The reaction MoF6 → MoF5* + F* (with one of the surface's O pulled off it and onto the Mo in the product's settled form) on amorphous HfO2 bearing 6.7 fluorine atoms per square nanometer (lateral cell area 1.19 nm², under 10 Pa of gas) was studied in transition-state theory on rev-vdW-DF2//r2SCAN+rVV10 (remark: this method missed its lab check on sticking probabilities; one patch of a glass that a learned potential made; the slab has a lower form), where its log kb (base 10, backward reaction, s⁻¹) at 250 °C equals 3.6. A C atom (bonded to 3 H and C) of intact adsorbed EtOH on bare Cu(111) (coverage 1.14 per nm²) was studied in r2SCAN ΔSCF on r2SCAN+rVV10 geometries (remark: not checked against measurements), where its initial-state part of the C 1s shift (relative to C bonded to 3 H and C in gaseous EtOH, after adding the adsorbate-free surface's work function) equals 1.33 eV. Within r2SCAN on r2SCAN+rVV10 geometries, reacted atomic O (turned into HO2 (with OH from the slab, on Si)) on α-cristobalite SiO2(101) with 4.9 single silanols per nm² (coverage 0.61 per nm²) (remark: other products may be lower) is found to have a change in the vacuum energy level from the adsorbate-free to the adsorbate-covered surface of 0.12 eV. an adlayer of Cp on Sc/Si-terminated ScSi(010) (axes c < a < b) (1.6 nm² cell) was studied in RPBE//rev-vdW-DF2 (remark: not checked against measurements; a forced packing, past saturation), where its E_form per adsorbate (mean, 5.6 nm⁻², reference states CH4(g), H2(g)) equals 7.18 eV. Within scalar-relativistic MP2, an isolated pair of neutral Ru and Pt atoms (lowest electronic state found, relative to the separate atoms) (remark: not checked against measurements; lacks spin-orbit coupling, which matters here) is found to have an interatomic potential energy U(r) at r = 2 Å of -2.598 eV. The reaction O-H* + AlMe2(OiPr) → O-AlMe(OiPr)* + CH4 (first ligand exchange) on a-InGaZnO4 slab with a surface OH concentration of 6.9 per nm² (1.16 nm² supercell) was studied in HSE06-D3(BJ)//r2SCAN+rVV10 (remark: not checked against measurements; one patch of a glass that a learned potential made), where its ΔE_rxn (separated reactants → separated products) equals -3.64 eV, its reaction energy from isolated reactants to adsorbed products (before desorption) equals -3.81 eV and its ΔE_des (gaseous product) equals 0.17 eV. Within r2SCAN+rVV10 with PBEsol's Born charges and ε∞, perovskite-structured DyAlO3 (stress-free Pnma structure, pseudocubic axes a ≤ b ≤ c, single domain, 0 K, constant strain) is found to have a smallest eigenvalue of the static dielectric tensor of 16.0, a second-largest principal static dielectric constant of 16.2 and an ε_static (largest eigenvalue) of 17.4. Within PBE0-D3(BJ), gaseous HCN is found to have a magnitude of the electric dipole moment, μ of 3.04 D, an orbital energy of the HOMO, ε_HOMO of -10.45 eV, a calculated HOMO/LUMO gap, ΔE(H-L) of 10.36 eV, a zero-point correction of 43.2 kJ/mol and a molar entropy in the standard state at 298 K of 201 J/(mol K). Within rev-vdW-DF2//r2SCAN+rVV10, SiH4/a-Al2O3 (7.2 F nm⁻²) (molecular adsorption, coverage 0.90 nm⁻²) (remark: not checked against measurements; one small patch, and a learned potential made the glass; the surface is metastable, as it has a lower form) is found to have an E_slab+ads − E_slab − E_ads,free of -0.40 eV. Within r2SCAN on r2SCAN+rVV10 geometries, a freestanding (110)-oriented monoclinic ZrO2 (P21/c) thin film with a thickness of 12 cation layers (uncovered surfaces) (remark: not checked against measurements) is found to have a specific surface energy (mean of both faces) of 1.5 J m-2, an excess energy over the monoclinic bulk crystal (space group P21/c) of 299.7 meV per cation and a vacuum-level difference ΔE_vac between the two sides (absolute value) of 0.00 eV. Cr on W's site in 2H-WSe2 (space group P63/mmc) was studied in r2SCAN+rVV10 with HSE06 band edges (remark: this method missed its lab check), where its lowest charge state that is stable equals -1 e. Within harmonic transition-state theory on optB88-vdW//rev-vdW-DF2, the reaction SiH3I* → SiH2I* + H* on Co/Si-terminated CoSi(100) (remark: the same calculation in rev-vdW-DF2 missed its lab check on barriers; it probably has a faster way to split) is found to have a log10(k1/s⁻¹), forward step, T = 200 °C of 10.3, a log10(k1/s⁻¹), forward step, T = 300 °C of 10.8, a log10(k1/s⁻¹), forward step, T = 400 °C of 11.2, a common logarithm of the rate constant of the back reaction in s⁻¹ per site, at 300 °C and unit coverages of 9.7 and a log10 of the reactive sticking probability at 300 °C of 0.0.